First-principles data

Q: What does r²SCAN+rVV10 give for the reaction Hf(CH3)* + 3 F* → HfF3(CH3)(g) at the added Hf atom (originally bonded to 6 F) on HfF4(100) with one added HfF4 unit (1.52 nm² cell) (remark: not checked against measurements)?
A: The desorption energy (E_des) of the etch product is 2.02 eV.

Q: What does r²SCAN+rVV10 give for the reaction Al(NH3)2* + 3 F* → Al vacancy + AlF3(NH3)2(g) at a top Al atom (originally bonded to 5 F) on five-coordinate site of α-AlF3(01-12) (lateral cell area of 1.92 nm²) (remark: not checked against measurements; a state may be metastable)?
A: The desorption energy (E_des) of the etch product is 5.03 eV.

Task: estimate the ωB97M-V//r²SCAN+rVV10 result for the reaction Hf(C2H5)2* + 2 Cl* → Hf vacancy + HfCl2(C2H5)2(g) at a top Hf atom (originally bonded to 4 O and 3 Cl) on chlorinated monoclinic HfO2(-111), with 9.2 Cl per nm² (1.31 nm² cell) (remark: not checked against measurements; includes the strain of a crowded layer; may include a rearrangement of the surface).
Answer: desorption energy (E_des) of the etch product 2.01 eV

Task: estimate the ωB97M-V//r²SCAN+rVV10 result for the reaction Al(OCH3)* + 2 F* → Al vacancy + AlF2(OCH3)(g) at a top Al atom (originally bonded to 3 O and 3 F) on α-Al2O3(0001) slab with a fluorinated surface holding 15.3 F per nm² (lateral cell area of 1.37 nm²) (remark: not checked against measurements).
Answer: desorption energy (E_des) of the etch product 5.05 eV